First-principles data

Task: estimate the HSE06 hybrid DFT result for Ni on Zr's site in ZrO2 (P42/nmc) (with the pure elements as reservoirs) (remark: an unsure finite-size correction; a hybrid suits this metal reservoir poorly; not checked against measurements).
Answer: defect formation energy of the +6 charge state for E<sub>F</sub> at the valence band edge 2.08 eV

Q: What does r2SCAN with HSE06 band edges give for the point defect H<sub>i</sub> in zinc-blende cadmium sulfide (F-43m) (in the growth that favours it most, with chemical potentials relative to the elements of -0.71 eV for H) (remark: not checked against measurements)?
A: The defect formation energy of the +1 charge state for E<sub>F</sub> at the valence band edge is 0.15 eV, the defect formation energy of the -1 charge state for E<sub>F</sub> at the valence band edge is 4.23 eV and the ΔH<sub>f</sub> (E<sub>F</sub> = E<sub>VBM</sub> + E<sub>g</sub>/2) is 1.20 eV.